- ScB4 (P4/mbm), (001) surface: r2SCAN surface energy σ 2.03 J m⁻²
- SbAsSe3 (Pnma), (102) surface: r²SCAN+rVV10 surface energy σ 0.25 J m⁻²
- Ca2LaGeN (P4/mmm), (101) surface: r²SCAN+rVV10 surface energy σ 1.06 J m⁻²
- monoclinic AgO, (110) face: r2SCAN (remark: may be polar) surface energy σ 0.88 J m⁻²
- BaPd₃Ag₂ (Cmmm), (131) face: r2SCAN surface energy σ 1.03 J m⁻²
- In2GeSe (I-42d), (110) surface: r2SCAN surface energy σ 0.48 J m⁻²
- ordered In₀.₂₅Al₀.₇₅Te (P6₃mc), (112̄0) face: r2SCAN surface energy σ 0.53 J m⁻²
- La₈Sc₇CrO₂₄ (P1̄), (201) face: r2SCAN surface energy σ 1.25 J m⁻²
- SrAl₅ (P6/mmm), (101̄0) face: r²SCAN+rVV10 surface energy σ 1.01 J m⁻²
- Sc3Mo2Si3 (P63/mcm), (10-10) surface: r2SCAN surface energy σ 1.83 J m⁻²
- stibnite Sb₂S₃ (Pnma), (100) face: r²SCAN+rVV10 surface energy σ 0.23 J m⁻²
- Zn2Si2AsP3 (C2), (20-1) surface: r²SCAN+rVV10 surface energy σ 1.17 J m⁻²
- BaV₂O₆ (C222), (110) face: r²SCAN+rVV10 (remark: perhaps lowered by a distortion) surface energy σ 0.75 J m⁻²
- Ti₃C₂As (P6₃/mmc), (101̄1) face: PBEsol surface energy σ 2.08 J m⁻²
- Rh₃Te₈ (R3̄), (213̄1) face: r²SCAN+rVV10 surface energy σ 0.83 J m⁻²
- W₃Ge₄ (I4/mmm), (110) face: r2SCAN surface energy σ 1.78 J m⁻²
- ZnTiNb₂O₈ (P2), (010) face: r2SCAN surface energy σ 1.12 J m⁻²
- CdSbP (Pna2₁), (010) face: r²SCAN+rVV10 (remark: may be polar) surface energy σ 0.60 J m⁻²
- Ti₄TaMo (C2/m), (101̄) face: r2SCAN surface energy σ 2.18 J m⁻²
- Hf₃Zr₂Si₄ (P4₁2₁2), (111) face: r2SCAN surface energy σ 2.16 J m⁻²
- Ru₇B₃ (P6₃mc), (101̄2) face: PBEsol surface energy σ 2.97 J m⁻²
- Co₁₄Ni (P4₂/mnm), (101) face: r2SCAN surface energy σ 2.38 J m⁻²
- Zr₂PtSi₂ (Immm), (121) face: r2SCAN surface energy σ 1.84 J m⁻²
- Mg₂Mn₃O₇ (P1̄), (010) face: r2SCAN surface energy σ 0.84 J m⁻²